DFT results

Within r²SCAN, the (001) surface of ZrRh8Sb2 (space group Immm) (18.2 Å film) is found to have a vacuum work function of 4.8 eV.
a LiCl2(100) slab (space group #2) (14.0 Å thick layer) was studied in r²SCAN, where its surface energy equals 0.1 J m⁻².
Bismuth incorporated on the germanium sublattice (Bi_Ge) in Ni5GeSi (space group #123) (1/4 substitution) was studied in r²SCAN+SOC (remark: doubtful: it includes the strain energy of another functional's geometry), where its energy of substitution equals 2.1 eV.
I substituting for Te (site 2 of 3) in Hg3Zn2Te5 (space group F222) (1 in 15) was studied in HSE06, where its calculated width of the largest electronic gap close to EF equals 0.609 eV and its calculated ε(lowest unoccupied) − ε(highest occupied) equals 0.000 eV.
A neutral Sb-on-As antisite in In4AsSb3 (space group I-42m) (32-atom cell, from the pure elements) was studied in AM05 (remark: doubtful: it includes the strain energy of another functional's geometry), where its ΔEf equals 0.2 eV.
Germanium incorporated on the antimony sublattice (Ge_Sb) in Rb2SbF5 (space group #63) (1/4 substitution) was studied in r²SCAN, where its calculated ε(lowest unoccupied) − ε(highest occupied) equals 1.734 eV.
Ta3NbRu5Co (space group Cm) was studied in PET-OMat-S (machine-learned potential), where its vt (polycrystal) equals 2.733 km s⁻¹ and its elastic-constant Debye temperature TD equals 367.3 K.
Within r²SCAN+rVV10, neutral interstitial lithium (Li_i) in AgAlSiTe4 (space group #82) (relative to the pure elements, supercell of 35 atoms) (remark: doubtful: it includes the strain energy of another functional's geometry) is found to have a ΔEf of -0.1 eV.